Calculated properties

Formula & Symmetry & Theory & Excess of the least direct gap over the band gap by DD-r2SCANH [eV] \\
\hline
CdB2O4 & Ama2 & DD-r2SCANH with spin-orbit coupling & 0.15 \\
PaInO4 & C2/c & DD-r2SCANH with spin-orbit coupling & 0.06 \\
Li4H2B4O9 & C2 & DD-r2SCANH & 0.09 \\
ScSr2O3Cl & P4/nmm & DD-r2SCANH with spin-orbit coupling & 0.30 \\
SrTa2O9B2 & R32 & DD-r2SCANH with spin-orbit coupling & 0.04 \\
MoMgCa2O6 & P2_1/c & DD-r2SCANH with spin-orbit coupling & 0.08 \\
AuCsO2 & I4_1/amd & DD-r2SCANH with spin-orbit coupling & 0.01 \\
Pb2K2Si2O9 & Cmcm & DD-r2SCANH with spin-orbit coupling & 0.00 \\